Computed values

| compound | symmetry | case | theory | remark | result |
|---|---|---|---|---|---|
| LiTaZr | P6_3/mmc | (10-10) face, thickness t = 12.4 Å | optB88-vdW | doubtful: it includes the strain energy of another functional's geometry | surface energy σ 1.5 J m-2 |
| IrRh2Sn | I4/mmm | (100) surface, 7.9 Å film | r2SCAN | doubtful: it includes the strain energy of another functional's geometry | surface energy σ 1.8 J m-2 |
| ReTa | Cmmm | (100) face, thickness t = 11.0 Å | LDA | - | surface energy σ 3.9 J m-2 |
| CaH4Mg | P2_1/m | - | PBE | - | min. internuclear distance 1.908 Å |